Calculated properties

| Compound | Symmetry | Functional | Result | experiment |
|---|---|---|---|---|
| gallium oxide | Cmc2_1 | DFT (r2SCAN) | crystal density 4.35 g/cm3; signed distance to the hull of all other phases (positive above) 98 meV/atom; cohesive energy Ec 4.83 eV atom⁻¹ | Ga2O3 (C2/m): cohesive energy 4.94 eV per atom (heats of formation); Ga2O3 (alpha, R-3c): density 6.44 g/cm³ |
| Cd2MnSnO6 | R3 | DFT (r2SCAN) | bulk modulus K 160 GPa | - |